Simulation summary

At the r2SCAN meta-GGA level, trigonal potassium palladium sulfide (K₄Pd₃S₂) [P3̄m1, No. 164] shows a ρ_calc of 4.02 g cm⁻³, an energy above the convex hull of competing phases of 151 meV/atom and a cohesive energy of the solid of 3.09 eV/atom.
According to r2SCAN+U, rhombohedral molybdenum oxide (Mo₁₇O₂₄) [R3̄, No. 148] has a ρ_calc of 6.84 g cm⁻³ and an energy above the convex hull of competing phases of 154 meV/atom.
At the r2SCAN meta-GGA level, hexagonal ScB₃C₃ [P6₃/mcm, No. 193] shows a ρ_calc of 2.62 g cm⁻³, an energy above the convex hull of competing phases of 61 meV/atom, a cohesive energy of the solid of 6.83 eV/atom and a density of states at the Fermi level of 0.02 per eV per atom.
At the r2SCAN meta-GGA level, cubic yttrium copper titanium oxide (YCu₃Ti₄O₁₂) [Im3̄, No. 204] shows a ρ_calc of 5.43 g cm⁻³, an energy above the convex hull of competing phases of 32 meV/atom, a cohesive energy of the solid of 6.09 eV/atom and a density of states at the Fermi level of 0.27 per eV per atom.